First-principles data

Cu₂MoTe₄ (space group #82), neutral Vac_Cu, relative to the pure elements, supercell of 35 atoms / MACE-MPA-0 (machine-learned potential) (remark: doubtful: it includes the strain energy of another functional's geometry) / defect formation energy 0.71 eV
AuAg2In (space group P-3m1), neutral In-on-Au antisite, 36-atom cell, from the pure elements / r2SCAN (remark: doubtful) / defect formation energy -0.14 eV
Hf₉In₂Al (space group #123), neutral Hᵢ, relative to the pure elements, supercell of 24 atoms / r2SCAN+SOC (remark: doubtful: it includes the strain energy of another functional's geometry) / defect formation energy -0.69 eV
Cs2AuBi (space group Cmcm), neutral Bi-on-Au antisite, 32-atom cell, from the pure elements / PBEsol / defect formation energy 0.60 eV
Ga₆TeSe₅ (space group #156), neutral Vac_Se (site 3 of 5), relative to the pure elements, supercell of 36 atoms / rVV10 / defect formation energy 2.82 eV
BaPt₄Al₆ (space group #187), neutral Alᵢ, relative to the pure elements, supercell of 33 atoms / vdW-DF (remark: doubtful: it includes the strain energy of another functional's geometry) / defect formation energy 3.49 eV
NbCo₄Al₅ (space group #123), neutral Vac_Nb, relative to the pure elements, supercell of 40 atoms / r2SCAN / defect formation energy 1.91 eV
Co₂AgAl₂ (space group #160), neutral Al_Ag, relative to the pure elements, supercell of 35 atoms / r2SCAN+rVV10 (remark: doubtful: it includes the strain energy of another functional's geometry) / defect formation energy -0.82 eV
MgPd₂Zn (space group #139), neutral Nᵢ, relative to the pure elements, supercell of 32 atoms / r2SCAN+SOC / defect formation energy 1.79 eV
SnGe₂Si₅ (space group #121), neutral Si_Ge, relative to the pure elements, supercell of 32 atoms / PBEsol / defect formation energy -0.01 eV
ZrPd14Bi (space group P4/mmm), neutral Bi-on-Pd antisite (site 2 of 5), 32-atom cell, from the pure elements / SOGGA (remark: doubtful: it includes the strain energy of another functional's geometry) / defect formation energy -1.46 eV
ScIn₂N₃ (space group #71), neutral Vac_Sc, relative to the pure elements, supercell of 30 atoms / r2SCAN / defect formation energy 9.27 eV